1. amorphous oxide of Ga and Zn in the atomic ratio 5:1, O atom (bonded to 3 Ga; 3.43 Å from the defect) at an O vacancy (charge +2; the missing O was bonded to 3 Ga; nearest metals Ga at 1.8 Å, Ga at 2.0 Å, Ga at 2.4 Å, Ga at 3.2 Å and Ga at 3.2 Å): HSE06 on r2SCAN geometries (remark: such values missed their lab check; a learned potential made the glass) C_Q (e²qQ/h) of ¹⁷O 4.52 MHz
2. W(110) + 0.5 ML O (3-fold hollow, 2×1), recoil ejection of W from the surface, kick along the outward normal to the W atom, which has 10 W-W and 2 W-O bonds to the surface and lies 1.14 Å below the highest atom, 1.13 nm² cell at 0 K: r2SCAN molecular dynamics (remark: this method missed its lab check on differences between elements' cohesive energies; the free atom's calculated spin isn't the real one's; it probably has to squeeze past another atom) recoil energy at the ejection threshold 13.9 eV, threshold recoil energy as a multiple of the removal energy without relaxation 1.22
3. 4H-SiC, fluorine dopant on a carbon site next to a scandium dopant on a silicon site, 4H polytype, charge +1, spin 1/2, on the hexagonal site of C and the quasi-cubic site of Si, about Cs symmetry, nucleus: F with 2 Si at 1.88 to 1.89 Å and 1 Sc at 2.12 Å, part of the defect, 2.66 Å from the atom with the most spin: r2SCAN on HSE06 geometries atomic spin population (Voronoi partitioning) 0.106 electrons
4. In3AlAs4 (P-43m), Bi on Al's site, an ordered alloy: r2SCAN+rVV10 Bader charge of the Bi atom in charge state +2 0.64 e, Bader charge of the Bi atom in charge state +1 0.69 e, Bader charge of the Bi atom in charge state 0 0.74 e
5. B1 MgO, niobium dopant on a magnesium site, charge +1, spin 1, about D4h symmetry, nucleus: Nb with 6 O at 2.11 to 2.18 Å, part of the defect and with the most spin: DD-PBE0 on HSE06 geometries (remark: not checked against measurements) nuclear quadrupole coupling constant for niobium-93 57.3 MHz
6. the product complex of the gas-phase protolysis RhF6 + HCOOH → Rh(HCOO)F5 + HF, quartet: PW6B95-D3(BJ)//ωB97X-D3(BJ) (remark: not checked against measurements) enthalpy relative to the separated reactants at 298 K -103.6 kJ/mol
7. monoclinic ZrO2 (P21/c), Nb on Zr's site, charge 0, spin 1/2, about C1 symmetry, nucleus: Nb with 7 O at 2.00 to 2.27 Å, part of the defect and with the most spin: r2SCAN on HSE06 geometries (remark: transition-metal guests' couplings missed their lab check; the orbital term is left out, and may be large; in a test radical the isotropic part was over 25% off the all-electron value) dipolar ⁹³Nb hyperfine coupling T (A∥ = A_iso + 2T) 100 MHz
8. CH3CH2OH* → CH3CH2O* + H* on Mo(110) already carrying 10.7 × 10¹⁴ O adatoms/cm², 1.12 nm² cell: RPBE//rev-vdW-DF2 (remark: the layer rearranges into a lower form than its reference; the layer has a lower arrangement that the search missed) reverse barrier height, Eb,rev, from products at infinite separation on the surface 1.74 eV
9. amorphous oxide of In and Zn in the atomic ratio 1:2, Zn atom (bonded to 4 O; 3.68 Å from the defect) at an O vacancy holding two H (charge 0; as two H on metals; the missing O was bonded to 1 In and 3 Zn; nearest metals Zn at 1.8 Å, In at 1.8 Å, Zn at 2.2 Å, Zn at 2.7 Å and In at 3.2 Å): r2SCAN (remark: not checked against measurements; a learned potential made the glass; with the core hole its sign may differ) initial-state chemical shift of the Zn 1s binding energy from its mean in the defect-free film 0.14 eV, defect-induced initial-state shift in the Zn 1s binding energy of the same atom 0.15 eV
10. adsorbate-free (100) surface of Si0.5Ge0.5 with p(2×2)-ordered tilted dimers, surface Ge atom (bonded to 2 Si and Ge, and to Al of the adsorbate; 0.4 Å below the adsorbate-free surface's top heavy atom) beside reacted AlMe2Cl (split into CH3AlCl (on Ge and Si) and CH3 (on Si)), coverage 0.82 per nm²: r2SCAN ΔSCF on r2SCAN+rVV10 geometries (remark: its lab check passed, but had no case like this; one random arrangement of the alloy; a 3p hole stands in for the 3d one; other products may be lower) Ge 3d5/2 core ionization energy (relative to the vacuum level of the surface with no adsorbate, calibrated using one experimental peak) 34.01 eV, binding energy offset of the germanium 3d5/2 photoemission peak from the substrate's own peak 0.09 eV, Ge 3d5/2 initial-state shift vs. the substrate line 0.05 eV, final-state term of ΔEB(Ge 3d5/2) relative to the substrate peak 0.04 eV
11. Al2SbAs (P-4m2), nickel dopant on an aluminum site, an ordered alloy: r2SCAN+rVV10 Bader charge of the Ni atom in charge state 0 0.19 e, Bader charge of the Ni atom in charge state -1 0.25 e
12. polar orthorhombic ZrO2 with Sn substituting for 6.25% of the cations, clamped to the polar phase's (001) plane at 0% biaxial strain, in its own lowest orientation, one quasi-random Zr30Sn2O64 cell: r2SCAN+rVV10 (remark: not checked against measurements) ΔE relative to the polar Pca2_1 film 0.0 meV per formula unit
13. hydroxylated w-ZnO(0001) with a bridging OH coverage of 5.6 nm⁻², surface O atom (bonded to H and 2 Zn; accepting an H bond from O; 0.2 Å above the adsorbate-free surface's top heavy atom) beside intact adsorbed SiHCl3, coverage 0.92 per nm²: r2SCAN on r2SCAN+rVV10 geometries (remark: the slab has an unscreened polarization field; at best metastable, as a reacted form is lower; a bond of the surface opens) Bader effective charge of oxygen in the ground state -1.29 e, O Bader charge (core-hole state, incl. hole charge) -0.80 e
14. a shorted capacitor of polar (Pca21) ZrO2 (001) between Si-ended CoSi2(001) electrodes, 8 cation planes thick, fluorite-type CoSi2 strained to fit the film, abrupt single-domain model, polarization counted from cubic fluorite: PBEsol in Quantum ESPRESSO on r2SCAN+rVV10 geometries (remark: not checked against measurements) Ez in the film (+z along the out-of-plane polarization) 0.5 MV/cm
15. InAlP2(P-4m2):Si_P 6.25%, 1.4×10²¹ cm⁻³, ordered alloy, periodic array of neutral dopants, at the undoped r2SCAN lattice, no spin-orbit coupling: LAK on r2SCAN geometries (remark: the same calculation in HSE06 missed its lab check) Drude optical mass parallel to c for the rigid valence bands of the undoped host with the same number of holes 0.758 mₑ, optical mass for E ⊥ c in the rigid-band model of the undoped crystal at matched hole density 0.720 mₑ
16. ferroelectric orthorhombic HfO2, oxygen self-interstitial, net spin 0 μB at charge +2 and 1 μB at charge +1, in a metastable form at charge +2: r2SCAN (remark: one charge is never the lowest (negative U); one vibration describes it poorly; one charge would lose its carrier to a band; such values missed their lab check) effective phonon energy ħΩ in charge state +2, along the +2/+1 configuration coordinate 38 meV, SHR in charge state +1, from the geometry of charge state +2 160, effective phonon energy ħΩ in charge state +1, along the +2/+1 configuration coordinate 21 meV, spectral width of the emission at T = 0 K (e⁻ capture, initial q = +2) 1.02 eV